Simulation summary

r2SCAN run on Y2Pd2Pt4Si [C2/m] (remark: doubtful: the cell and its end members may not have kept one structure) finished: formation energy referenced to the R-3m phases of Y2Pt6Si and Y2Pd6Si = -18.53 meV/atom
r2SCAN run on Y2Pd5PtSi [Cm, no. 8] (remark: doubtful: the cell and its end members may not have kept one structure) finished: formation energy referenced to the R-3m phases of Y2Pt6Si and Y2Pd6Si = -10.37 meV/atom